interfacial Zr in the Ru(0001)/Ti-TiN(111) coincidence interface (Ti-terminated TiN), interfacial solute density of one atom per 1.01 nm², 16:13 surface cells in coincidence at 13.9°, TiN side strained by 0.3% and 0.3%
functional: DFT (r2SCAN)
remark: not checked against measurements; an idealized interface, with no sites tried inside the TiN; the conductor would break within itself first
free-surface segregation energy from a substitutional site in bulk Ru (negative if bound) (solute on the Ru fracture surface): -1.59 eV

In at the (10-13)[1-210] symmetric tilt grain boundary in hcp Ru, one solute atom per 0.67 nm²
functional: DFT (r2SCAN)
remark: not checked against measurements; the host has moments that may be an artifact
free-surface segregation energy from a substitutional site in bulk Ru (negative if bound) (solute at its most stable site on either fracture surface): -2.82 eV